Simulation summary

ordered Na0.5Li0.5S (space group #194); HSEsol; theoretical band-gap energy: 2.37 eV
Ti3TaSi3Ge (space group Pm); GGA-PBEsol; theoretical band-gap energy: 0.00 eV